At the DFT-r2SCAN level, HfTa5B4 in P4/m shows a C16 of -2.5 GPa.
At the DFT-r2SCAN level, ScAuSi in P-6m2 shows a C11 of 252 GPa, a C12 of 114 GPa, a C13 of 63.5 GPa, a C33 of 173 GPa and a C44 of 79.8 GPa.
According to DFT-r2SCAN, IrB3 in P63/mmc has a C11 of 387 GPa, a C12 of 198 GPa, a C13 of 237 GPa, a C33 of 680 GPa and a C44 of 180 GPa.
At the r2SCAN+rVV10 level, InSb3Te6 in P21/m shows a C44 of 8.8 GPa, a C55 of 13.7 GPa, a C66 of 4.7 GPa, a C15 of -10.5 GPa, a C25 of -6.1 GPa and a C35 of -5.6 GPa.
At the DFT-r2SCAN level, V2WMo2 in C2/m shows a C11 of 343 GPa, a C12 of 218 GPa, a C13 of 183 GPa, a C22 of 376 GPa, a C23 of 163 GPa and a C33 of 415 GPa.
At the r2SCAN+rVV10 level, BaCaAuBi in F-43m shows a C11 of 79.0 GPa, a C12 of 20.6 GPa and a C44 of 5.0 GPa.
According to r2SCAN+rVV10, BaS in Pm-3m has a C11 of 129 GPa, a C12 of 13.8 GPa and a C44 of 15.2 GPa.
At the r2SCAN+U level, CaLaCrMoO6 in Pc shows a C46 of -2.6 GPa.
At the DFT-r2SCAN level, Y3Zn4Sn2 in C2/m shows a C46 of -1.7 GPa.
According to r2SCAN+rVV10, Ba8As5Te in I-4 has a C11 of 65.9 GPa, a C12 of 16.8 GPa, a C13 of 17.5 GPa, a C33 of 70.0 GPa, a C44 of 14.5 GPa and a C66 of 13.8 GPa.
At the DFT-r2SCAN level, Zr3SnC in Cmcm shows a C11 of 234 GPa, a C12 of 102 GPa, a C13 of 92.3 GPa, a C22 of 152 GPa, a C23 of 94.0 GPa and a C33 of 267 GPa.
At the DFT-r2SCAN level, Ti2Ta2Ir in I4/mmm shows a C11 of 230 GPa, a C12 of 202 GPa, a C13 of 159 GPa, a C33 of 244 GPa, a C44 of 99.7 GPa and a C66 of 76.6 GPa.
At the DFT-r2SCAN level, SmF3 in Pnma shows a C44 of 52.5 GPa, a C55 of 64.5 GPa and a C66 of 55.7 GPa.
According to DFT-r2SCAN, CaB2S4 in Cccm has a C11 of 192 GPa, a C12 of 21.2 GPa, a C13 of 21.2 GPa, a C22 of 91.5 GPa, a C23 of 23.3 GPa and a C33 of 92.0 GPa.
According to DFT-r2SCAN, LiTa3O8 in P21/c has a C46 of -3.0 GPa.
At the DFT-r2SCAN level, Li2AgBi in F-43m shows a C11 of 49.7 GPa, a C12 of 41.5 GPa and a C44 of 41.3 GPa.